First-principles data

[DFT-PBEsol] Mg₂PbSiP₄ (I4̄, No. 82): elastic modulus C13 = 52.69 GPa, elastic modulus C33 = 76.50 GPa, elastic modulus C44 = 37.93 GPa, ν_H = 0.315, longitudinal sound velocity v_l (polycrystalline) = 5.207 km s⁻¹, polycrystalline transverse sound velocity = 2.706 km s⁻¹
[GW (G0W0 from r2SCAN)] Rb₂Mg₂PSb (P4mm, No. 99): computed band gap E_g = 2.12 eV
[DD-PBE0+SOC] GeBi₂Te₄ (R3̄m, No. 166), -1% uniaxial strain along [0001] (remark: doubtful: the gap is so narrow that the bands may be crossed or inverted): computed band gap E_g = 0.07 eV [lab value: unstrained GeBi2Te4 (R-3m): band gap 0.2 eV (0 K)]
[DFT-PBEsol] Ta3MnRh4 (I4/mmm) (remark: without LO-TO splitting): highest optical phonon frequency at Γ = 233 cm^-1
[DFT-PBEsol] Sn₂PbZnSeTe₃ (Amm2, No. 38): E_f = -0.31 eV/atom
[DFT (LDA)] ZrTa₃Si₂Ge₂Te₄ (Fmm2, No. 42): E_f = -0.46 eV/atom
[DFT-PBEsol] lanthanum lutetium oxide (LaLuO₃) (P3m1, No. 156), at 12 GPa: volume = 13.2 Å3/atom
[PET-OMAD-S (machine-learned potential)] cesium scandium selenide (CsScSe₂) (P3̄m1, No. 164): bulk modulus = 40 GPa
[MN15-L] strontium magnesium antimonide (SrMg₂Sb₂) (I4/mmm, No. 139): computed lowest direct bandgap = 0.976 eV
[DFT-r2SCAN] Al₂AsSb (P4/nmm, No. 129) (remark: doubtful): near-Fermi-level density of states (DOS, window half-width ≈ 0.2 eV) = 0.353 states/eV per atom
[DFT-PBEsol] titanium palladium nickel silicide (TiPdNiSi) (F4̄3m, No. 216): near-Fermi-level density of states (DOS, window half-width ≈ 0.2 eV) = 0.638 states/eV per atom, mean Fermi velocity ⟨v_F⟩ = 3.090 10⁵ m/s, Drude ħω_p (rms average over x, y and z) = 3.605 eV, directionally averaged resistivity–mean free path product = 12.91 10⁻¹⁶ Ω m²
[DFT-HSE06] copper zinc gallium telluride (CuZn₂GaTe₄) (I4̄2m, No. 121), -0.8% biaxial strain in the (100) plane: volume = 28.1 Å3/atom
[DFT-r2SCAN] ZrSiO₄ (I4₁/amd, No. 141), -1% biaxial strain in the (110) plane: (110) out-of-plane strain = 1.195 %
[DFT-PBEsol] Ge₈SSe₆Te (Cmmm, No. 65): computed band gap E_g = 0.00 eV
[DFT-r2SCAN] Pb4Cd2SeTe5 (P3m1): computed band gap E_g = 0.43 eV
[DFT-r2SCAN] YInSc2Te2 (P4mm), -0.8% biaxial strain in the (001) plane: (001) out-of-plane strain = 0.709 %
[DFT-r2SCAN] Ag8SF6 (R-3): a-axis lattice constant = 9.145 Å, unit-cell parameter c = 9.890 Å, D_calc = 7.017 g cm⁻³, average nearest-neighbour interatomic distance = 2.209 Å
[r2SCAN+SOC] PVO₄ (I4₁/amd, No. 141): magnetization M = 0.33 μB per atom
[DFT-HSE06] Mg-Au compound Mg₅Au (P4/mmm, No. 123): computed band gap E_g = 0.00 eV
[DFT-PBEsol] NbRhGe (F-43m): frequency of the lowest Γ-point optical mode (negative values denote imaginary frequencies) = 204.1 cm^-1, optical anisotropy Δn (n_e − n_o) = 0.000
[DFT-HSE06] Ti-Ga compound Ti₅Ga (Cmmm, No. 65), +3% uniaxial strain along [001]: computed band gap E_g = 0.00 eV
[r2SCANh] Ag4S3O3 (P1), +1% biaxial strain in the (100) plane (remark: doubtful): computed band gap E_g = 0.78 eV
[DD-r2SCANH] Ba₂ICl₃ (Cm, No. 8): computed lowest direct bandgap = 6.735 eV
[DFT-r2SCAN] NaIn₃P₂Te₂ (P4̄m2, No. 115), -2% biaxial strain in the (001) plane: frequency of the lowest Γ-point optical mode (negative values denote imaginary frequencies) = 22.75 cm^-1